Computed values

* pristine Ru(0001), ordered monolayer of the phosphonic acid C11H26NO3P (R-PO(OH)2 → RPO3H* + ½ H2, R = 11-aminoundecyl), grafting density 3.97 molecules/nm², 1 per simulation cell: BEEF-vdW on rev-vdW-DF2 geometries (remark: this kind of calculation missed its lab check; such changes were mostly too negative) change in work function on coating -3.24 eV
* amorphous phase of In-Ga-Zn-O with 2:3:1 cation stoichiometry, O vacancy (charge +1; the missing O was bonded to 1 In, 1 Ga and 1 Zn; nearest metals Ga at 1.7 Å, Zn at 2.0 Å, In at 2.1 Å, In at 3.2 Å and Zn at 3.5 Å): LAK on r2SCAN geometries (remark: not checked against measurements; a learned potential made the glass; this form is never the stable one in HSE06) standard deviation of the whole ESR pattern from In, Ga and H hyperfine splittings 574.1 mT, standard deviation of the whole ESR pattern from In, Ga and H hyperfine splittings (without the nucleus that adds most) 22.0 mT, participation ratio of the spin (as a share of a cell of about 170 atoms) 0.028
* amorphous RuO2 film on Ru(0001) bearing 3.8 OH/nm² (model of the native oxide on Ru), reaction Hacac → C5H7O2* + H* (by C-H scission; Hacac = acetylacetone (enol)), 1.57 nm² supercell: r2SCAN+rVV10 (remark: one patch of a glass that a learned potential made) length of the new H-O bond in the product 0.99 Å, length of the new C-O bond in the product 1.44 Å
* NiAl (CsCl prototype), Σ5 (310)[001] symmetric tilt GB, Zr on Ni site, solute at the Ni site with the most free volume, 1 atom per 0.78 nm²: DFT-r2SCAN (remark: not checked against measurements) segregation energy from a substitutional site in bulk NiAl (negative if bound) -2.67 eV
* amorphous Ga-Zn-O with Ga:Zn = 1:5, O atom (bonded to 3 Zn; 3.64 Å from the defect) at interstitial H (charge -1; as H on metal; nearest metals Zn at 1.6 Å, Zn at 2.7 Å, Zn at 2.8 Å, Zn at 3.0 Å and Zn at 3.2 Å): LAK on r2SCAN geometries (remark: such values missed their lab check; a learned potential made the glass; usually not the lowest form at this charge; includes a lasting rearrangement of the glass) quadrupole coupling C_Q of ¹⁷O 4.20 MHz
* single Co atom adsorbed on graphene, no reaction with the surface: r2SCAN+rVV10 (remark: this method missed its lab check) binding energy against the free atom (positive if bound) 0.81 eV
* the gas-phase silylation AlH(CH3)2 + Si2Cl6 → Al(SiCl3)(CH3)2 + SiHCl3: r2SCAN-D4//ωB97X-D3(BJ) (remark: not checked against measurements; a far lower saddle may exist) activation enthalpy at 298 K (from separated reactants, singlet path) 49.0 kJ/mol
* reaction Rh(C2H4)2(acac)(g) + 8 N2O(g) → Rh(s) + 2 C2H4(g) + 5 CO2(g) + 7/2 H2(g) + 8 N2(g), acac: acetylacetonate: ωB97M(2) with measured sublimation enthalpies (remark: the same calculation in ωB97M-V missed its lab check) reaction enthalpy at 298 K -23.25 eV
* the reaction TiBr4* + SiI3* → TiBr3* + SiBrI3* on Si-terminated C54-TiSi2(111): harmonic transition-state theory on r2SCAN+rVV10//rev-vdW-DF2 (remark: the same calculation in rev-vdW-DF2 missed its lab check on barriers; further bonds break past the saddle) log10 of the forward rate constant in s⁻¹ (200 °C, per site at unit coverages) 4.0, log10 of the forward rate constant in s⁻¹ (300 °C, per site at unit coverages) 5.7, log10 of the forward rate constant in s⁻¹ (400 °C, per site at unit coverages) 6.9, log10 of the backward rate constant in s⁻¹ (300 °C, per site at unit coverages) 13.1
* a-InGaZnO4, O atom (bonded to 2 In, 1 Ga and 1 Zn; 2.62 Å from the defect) at interstitial H (charge -1; as a hydroxyl; nearest metals Zn at 2.4 Å, Ga at 2.4 Å, Zn at 2.5 Å, In at 2.7 Å and In at 2.8 Å): LAK on r2SCAN geometries (remark: such values missed their lab check; a learned potential made the glass; metals trap two of the electrons, and in HSE06 such forms are almost never as stable as charge +1) quadrupole coupling C_Q of ¹⁷O 2.58 MHz
* methylated amorphous SiO2 (a model of SiOCH), with 2.8 Si-CH3 and 1.4 OH per nm², reaction O-[C3H9Si]* + CoCp2 → O-Co(C5H5)* + [C3H9Si]C5H5 (CoCp2 = bis(cyclopentadienyl)cobalt) at a full inhibitor layer of (dimethylamino)trimethylsilane (bound by SiMe3(NMe2) + H* → SiC3H9* + C2H7N; 0.7 per nm²), 1.45 nm² cell: optB88-vdW//r2SCAN+rVV10 (remark: not checked against measurements; one patch of a glass that a learned potential made; the slab may have a lower form) reaction energy (from the separated reactants to the adsorbed products) 1.02 eV
* wurtzite Al0.83Sc0.17N containing 4.17 at.% lutetium relative to total cations, zero pressure, one Al38Sc8Lu2N48 SQS: DFT-PBEsol (remark: the same calculation in r2SCAN+rVV10 missed its lab check) electromechanical coupling kt² 14.1 %
* gaseous RhClBr⁺, triplet, cation of: bromochlororhodium: ωB97X-D3(BJ) (remark: a ground state's spin is unsure) zero-point energy 0.059 eV
* single Rh adatom at a close-packed step on the Cu(100) surface: transition-state theory on r2SCAN+rVV10 (remark: this method missed its lab check on barriers; the adatom is metastable, as it's lower once it enters or rearranges the surface; the prefactor is assumed, and may be tenfold off) rate per path of descending the step by exchange (25 °C) 8900 s⁻¹, rate per path of descending the step by exchange (100 °C) 490000 s⁻¹, rate per path of descending the step by exchange (250 °C) 4.7e+07 s⁻¹, rate per path of descending the step by exchange (400 °C) 5.8e+08 s⁻¹
* AlHCl → AlH + Cl (gas phase): r2SCAN-D4//ωB97X-D3(BJ) (remark: not checked against measurements) bond dissociation energy at 0 K 3.99 eV
* monoclinic ZrO2(001) hydroxylated to 7.5 bridged OH groups/nm²: PBEsol ΔSCF on r2SCAN+rVV10 geometries (remark: its lab check passed, but had no case like this) core-level O 1s binding energy (interior line, about 5 Å deep, from the vacuum level, calibrated to one measured line) 535.13 eV